α-cristobalite SiO2(101) slab bearing 4.9 single silanols (≡Si-OH) per square nanometer of surface, band of the Hf-N stretch of N bonded to two C and Hf (mixed with the rock of CH3 bonded to N; symmetric N-C stretch of CH3 bonded to N; the higher in wavenumber of 2 such; 2 modes per cell) at the reacting site after the step Al-O-H* + Hf(NMe2)4 → Al-O-Hf(NMe2)3* + HNMe2 (earlier: AlMe3 monomer binds at O-H and loses Me as CH4, then H2O replaces the grafted group's Me with OH, releasing CH4 (twice)), 1.6 nm² cell; r2SCAN+rVV10 (remark: the product may have lower forms); average length of the bonds undergoing the stretching vibration 2.026 Å; Cartesian force constant of the bonded pair projected onto the bond axis 19.3 eV/Å²; contribution of the assigned motion to the band 46 %